Simulation summary

PBEsol run on ZrTiO4 [C2/m], (001) surface, 12.9 Å film finished: surface energy γ = 1.21 J/m²
PBE run on Co1 Cu1 V1 [#107], (100)-oriented surface, 6.0 Å thin film finished: surface energy γ = 2.47 J/m²